Na2LiSb [Cmcm] by DFT-PBE => calculated Eg (direct) 0.70 eV
monoclinic manganese tungsten oxide [P2/c] by r2SCAN+U+rVV10 => calculated Eg (direct) 2.59 eV
monoclinic Sc2ZrAs2Se2 [P21/c] by r2SCAN+rVV10 => formation energy -1.59 eV/atom
tetragonal spinel copper manganite by DFT (r2SCAN) => density ρ 5.50 g/cm³, cohesive energy 4.81 eV/atom, DOS(EF) 0.47 per eV per atom; vs measured: CuMn2O4 (Fd-3m): density 5270 kg/m³
orthorhombic KFeBr3 [Pnma] by a study of an altermagnet's splitting in HSE06 (with r2SCAN+U+rVV10's k-mesh correction) => mean altermagnetic spin-splitting energy calculated with the HSE06 hybrid functional 0.005 eV
RbAgC2 [P4/mmm] by DFT (r2SCAN) => formation energy 0.33 eV/atom
monoclinic Mn3Re2Cl14 [C2] by r2SCAN+rVV10 => maximum atomic magnetic moment μ_max 4.36 μB, saturation magnetic polarisation Js 0.24 T, energy of the lowest non-ferromagnetic order relative to the ferromagnetic state -67 meV per magnetic atom
palladosilicide (dipalladium silicide) by DFT (r2SCAN) => elastic shear modulus 52.8 GPa, modulus of elasticity in tension 145 GPa